DFT results

- rhombohedral MgMn2F6 (space group R-3), (0001) surface plane, 5.1 Å slab: PBEsol IP 5.8 eV
- Cd4HgS4Se (space group Imm2), (010) surface, 8.3 Å film: HSE06 avg. NN distance rNN 2.500 Å, slab thickness between the outermost nuclei 6.803 Å, min. internuclear distance 2.467 Å
- tetragonal mercury sulfide (space group P4_2/mnm), indium-on-mercury substitution (In_Hg), on 1 of 16 sublattice sites: r2SCAN+rVV10+SOC (remark: doubtful) substitution energy E_sub -0.8 eV
- CaYAgIn (space group F-43m), neutral Ag vacancy, 32-atom cell: PBEsol near-Fermi-level density of states (DOS, window half-width ≈ 0.4 eV) 0.593 states/eV per atom